Crystal  Case  Theory  Remark  Eb (positive if bound) vs. H_i at a depth of 9.0 Å in Si, at EF = Ev(Si) [eV]  Binding energy Eb vs. H_i located 9.0 Å into the Si (EF at mid-gap of Si, positive = bound) [eV]  Eb (relative to H_i at 9.0 Å depth in Si, EF = EC of Si, positive if bound) [eV]
Si dangling bond (backed by two O and one Si) with added H near the interface of SiO2 on Si(111)  depth in a-SiO2 = 1.4 Å, relative to interface 1  r²SCAN  one site in one model; a lower structure may be missing; the same calculation in HSE06 missed its lab check  2.23  2.93  2.96